- InGaZnO4 (amorphous, quench rate = 3 K/ps), Ga atom (neighbours O at 1.83, 1.86, 1.87 and 1.90 Å; nearest metal Zn at 3.16 Å; 2.92 Å from the defect) at interstitial H (charge +1; as a hydroxyl; nearest metals Ga at 2.4 Å, In at 2.6 Å, Zn at 2.7 Å, Zn at 2.7 Å and Ga at 2.9 Å): LAK ΔSCF on r2SCAN geometries (remark: not checked against measurements; a learned potential made the glass; without the cell's charged background, about 0.2 eV higher per unit of positive charge) core-level Ga 2p binding-energy shift (relative to its element's mean in the defect-free film) 0.08 eV
- amorphous Ga2O3, Ga atom (neighbours O at 1.81, 1.86, 1.88 and 1.96 Å; nearest metal Ga at 3.17 Å; 2.65 Å from the defect) at interstitial H (charge +1; as a hydroxyl; nearest metals Ga at 2.3 Å, Ga at 2.6 Å, Ga at 2.7 Å, Ga at 2.8 Å and Ga at 2.9 Å): HSE06 ΔSCF on r2SCAN geometries (remark: not checked against measurements; a learned potential made the glass; includes a lasting rearrangement of the glass; without the cell's charged background, about 0.2 eV higher per unit of positive charge) core-level Ga 2p binding-energy shift (relative to its element's mean in the defect-free film) 0.77 eV